When Cs2GaH5 (I4mm) is calculated with DFT (r2SCAN), the in-plane (ab) electron effective mass is 1.0 m_e and the effective electron mass in the c direction is 0.78 m_e.

When RbCo2SbCl8 (R-3) is calculated with r2SCAN+U+rVV10, the in-plane (ab) electron effective mass is 7.9 m_e.